First-principles data

formula  space group  system  functional  remark  result
Sn3Sb2Se6(10-11)  No. 162  9.3 Å thick film  GGA-PBEsol  -  computed direct gap Eg,dir 0.622 eV
Y2InP  R-3m  (11-20) surface, 7.7 Å film  HISS  doubtful: it includes the strain energy of another functional's geometry  surface formation energy 1.21 J m-2
MgHf2In3  No. 65  Li at the Mg position, site fraction 1/6  r²SCAN  -  substitution energy -0.18 eV
Pt2SbSe3  No. 147  As at the Sb position, site fraction 1/6  GGA-PBEsol  -  average DOS within approximately ±0.4 eV of the Fermi level 0.379 states/eV per atom